DFT results

compound & symmetry & functional & calculated energy band gap [eV] \\
\hline
BeH2 & P42/mnm & HSE06 & 4.4 \\